Calculated properties

r2SCAN run on Mg2Cu (Fddd, no. 70) finished: interband ε2 (0.5 eV) = 151, interband ε2 (0.75 eV) = 91, interband ε2 (1 eV) = 56, interband ε2 (1.25 eV) = 52, interband ε2 (1.5 eV) = 33, interband ε2 (2 eV) = 11
r2SCAN run on CaMgAgGe2 (I-4m2, no. 119) finished: interband ε2 (0.5 eV) = 10, interband ε2 (0.75 eV) = 6.3, interband ε2 (1 eV) = 5.6, interband ε2 (1.25 eV) = 8.8, interband ε2 (1.5 eV) = 12, interband ε2 (2 eV) = 18
r2SCAN run on ZrTiAuIn (P4mm, no. 99) finished: interband ε2 (0.5 eV) = 54, interband ε2 (0.75 eV) = 39, interband ε2 (1 eV) = 34, interband ε2 (1.25 eV) = 25, interband ε2 (1.5 eV) = 18, interband ε2 (2 eV) = 15
r2SCAN+rVV10 run on Ag2ZnGeTe4 (I-42m, no. 121) finished: interband ε2 (0.5 eV) = 4.1, interband ε2 (0.75 eV) = 6.8, interband ε2 (1 eV) = 5.5, interband ε2 (1.25 eV) = 5.0, interband ε2 (1.5 eV) = 5.8, interband ε2 (2 eV) = 4.3
r2SCAN+rVV10 run on K3In2Bi2 (Immm, no. 71) finished: interband ε2 (3 eV) = 11, interband ε2 (5 eV) = 3.6
r2SCAN run on Ca2LaMg2In2 (R-3m) finished: interband ε2 (0.5 eV) = 25, interband ε2 (0.75 eV) = 32, interband ε2 (1 eV) = 35, interband ε2 (1.25 eV) = 21, interband ε2 (1.5 eV) = 22, interband ε2 (2 eV) = 18
r2SCAN run on Ba2Ag2In (P4/mbm) finished: interband ε2 (3 eV) = 7.4, interband ε2 (5 eV) = 3.1
r2SCAN run on HfPdAu (P4/nmm, no. 129) finished: interband ε2 (3 eV) = 17, interband ε2 (5 eV) = 14